| Crystal | System | Theory | Remark | Initial-state Bader charge of Si (no core hole) [e] | Si Bader charge (core-hole state, incl. hole charge) [e] | Core-hole-induced increase in the adsorbate's Bader electron count (overestimates CT) |
|---|---|---|---|---|---|---|
| amorphous SiO₂ bearing 4.1 OH groups per square nanometer | Si atom (in C2H7NSi; bonded to H and N, and to 2 O of the surface) of the adsorbed product of the step O-H* + O-SiH(NMe2)2* → (O)2SiH(NMe2)* + HNMe2 (earlier: SiH(NMe2)3 binds at O-H and loses NMe2 as HNMe2), coverage 0.69 × 10¹⁴ cm⁻² | r2SCAN on r2SCAN+rVV10 geometries | one small patch, and a learned potential made the glass; the surface is metastable, as it has a lower form; the product may have lower forms | 3.06 | 2.96 | 0.37 |